Computed values

HSE run on Ni2Pt2Al3Si5 (Fmm2) (remark: doubtful: it includes the strain energy of another functional's geometry) finished: ΔH_mix relative to NiPtAl4 (P4/mmm) and NiPtSi4 (P4/mmm) = -120.3 meV per atom